Computed values

## AuRbBr3 (#12)
revTPSS results
remark: doubtful: it includes the strain energy of another functional's geometry
formation enthalpy: -0.90 eV/atom

## NiTi5Ge3Si3 (#44)
DFT-LDA results
remark: doubtful: it includes the strain energy of another functional's geometry
formation enthalpy: -0.44 eV/atom

## Mo3V3Nb2 (#25)
PET-OMat-S (machine-learned potential) results
formation enthalpy: -0.04 eV/atom

## FeBa3O4F (#140)
PBE+U results
formation enthalpy: -2.88 eV/atom

## LuYO2F2 (R3m)
r2SCAN meta-GGA results
remark: doubtful: it includes the strain energy of another functional's geometry
formation enthalpy: -4.18 eV/atom

## Al6Ni4HfBa (#191)
DFT (PBEsol) results
formation enthalpy: -0.36 eV/atom

## BiInOTe (#129)
DFT (PBEsol) results
formation enthalpy: -0.52 eV/atom

## Pt5Sr (#191)
AM05 results
remark: doubtful: it includes the strain energy of another functional's geometry
formation enthalpy: -0.48 eV/atom